Simulation summary

Q: What does r2SCAN with HSE06 band edges give for substitutional F on the O site in monoclinic K2Si2O5 (Cc) (at (0.4, 0.08, 0.22), Wyckoff 4a)?
A: The unpaired-electron count n_unp at a net charge of +1 is 0.00, the unpaired-electron count n_unp at a net charge of 0 is 1 and the unpaired-electron count n_unp at a net charge of -1 is 0.00.

Q: What does r2SCAN with HSE06 band edges give for substitutional K on the Ba site in cubic BaZn3Sn4O12 (Im-3)?
A: The unpaired-electron count n_unp at a net charge of +1 is 0.00, the unpaired-electron count n_unp at a net charge of 0 is 1 and the unpaired-electron count n_unp at a net charge of -1 is 0.00.

Q: What does r2SCAN with HSE06 band edges give for the B vacancy in monoclinic NaBS2O8 (P2/c) (remark: further charges may be stable)?
A: The unpaired-electron count n_unp at a net charge of +1 is 2, the unpaired-electron count n_unp at a net charge of 0 is 1, the unpaired-electron count n_unp at a net charge of -2 is 1 and the unpaired-electron count n_unp at a net charge of -3 is 0.00.

Task: estimate the r2SCAN with HSE06 band edges result for substitutional Li on the Zn site in 6H-ZnS (at (0, 0, 0), Wyckoff 2a) (remark: further charges may be stable).
Answer: unpaired-electron count n_unp at a net charge of 0 1 and unpaired-electron count n_unp at a net charge of -1 0.00

Task: estimate the r2SCAN with HSE06 band edges result for substitutional Cr on the Ga site in orthorhombic GaAlO3 (Pna21) (at (0.18, 0.15, 0), Wyckoff 4a).
Answer: unpaired-electron count n_unp at a net charge of +3 0.00, unpaired-electron count n_unp at a net charge of +2 1, unpaired-electron count n_unp at a net charge of +1 2, unpaired-electron count n_unp at a net charge of 0 3 and unpaired-electron count n_unp at a net charge of -1 4

Task: estimate the r2SCAN with HSE06 band edges result for the O vacancy in trigonal CsK2Ho(PO4)2 (P-3m1) (crystallographic site 2d, x/a = 1/3, y/b = 2/3, z/c = 0.92) (remark: further charges may be stable).
Answer: unpaired-electron count n_unp at a net charge of +2 0.00, unpaired-electron count n_unp at a net charge of +1 1 and unpaired-electron count n_unp at a net charge of 0 0.00

Q: What does r2SCAN with HSE06 band edges give for substitutional F on the O site in monoclinic Ba2Bi2O5 (P21/c) (at (0.31, 0.73, 0.96) on a 4e lattice site)?
A: The unpaired-electron count n_unp at a net charge of +1 is 0.00, the unpaired-electron count n_unp at a net charge of 0 is 1 and the unpaired-electron count n_unp at a net charge of -1 is 0.00.

Task: estimate the r2SCAN with HSE06 band edges result for interstitial H in NaAu(IO3)4 (P1).
Answer: unpaired-electron count n_unp at a net charge of +1 0.00, unpaired-electron count n_unp at a net charge of 0 1 and unpaired-electron count n_unp at a net charge of -1 0.00